Calculated properties

Crystal & Space group & Method & Result \\
\hline
Mn₁₄FeCo & #123 & r²SCAN & mean atoms-in-molecules (AIM) charge on Mn 0.07 e; mean atoms-in-molecules (AIM) charge on Fe -0.39 e; mean atoms-in-molecules (AIM) charge on Co -0.62 e \\
BaH2Br4 & Fdd2 & r2SCAN+rVV10 & mean atoms-in-molecules (AIM) charge on Ba 1.59 e; mean atoms-in-molecules (AIM) charge on H 0.27 e; mean atoms-in-molecules (AIM) charge on Br -0.53 e \\